Simulation summary

When Te diffusion along the Σ11 (113)[1-10] symmetric tilt grain boundary in fcc Rh is calculated with RPBE (remark: the same calculation in r2SCAN missed its lab check), the ΔE_seg (reference: most stable solute site in bulk Rh, negative = segregation favored) is -0.45 eV.

When Sn diffusion along the coincidence interface of Rh(111) with O-terminated α-quartz SiO₂(0001) (13:4 lattice match, 13.9° rotation, strains of -1.5% and -1.5% in SiO₂) is calculated with DFT-PBEsol (remark: the same calculation in r2SCAN missed its lab check; an idealized interface; metastable, as the host can rebuild around the defect), the ΔE_seg (reference: most stable solute site in bulk Rh, negative = segregation favored) is -0.96 eV.